r2SCAN meta-GGA gives Ta3Ge (P42/n) an energy of formation of -0.33 eV per atom. r2SCAN+rVV10 gives La7BiSb2N2 (No. 139) an electrons per atom (filled shells, Bi 6p) of 3.4, a band centre from the Fermi level (filled shells, Bi 6p) of -2.95 eV, an electrons per atom (filled shells, Sb 5s) of 1.5, a band centre from the Fermi level (filled shells, Sb 5s) of -9.43 eV, an electrons per atom (filled shells, Sb 5p) of 3.8 and a band centre from the Fermi level (filled shells, Sb 5p) of -2.65 eV.